DFT results

| Formula | Case | Method | Shortest I–Ru bond length between adsorbate and surface [Å] | Length of the longest C-H bond within the adsorbed species [Å] | Adsorbate C–C bond length [Å] | r(C–I) within the adsorbate [Å] |
|---|---|---|---|---|---|---|
| CH3CH2I adsorbed on Ru(0001) precovered with 1.3 cod per nm² | 1.59 nm² cell, cod: 1,5-cyclooctadiene | rev-vdW-DF2 | 2.70 | 1.11 | 1.50 | 2.31 |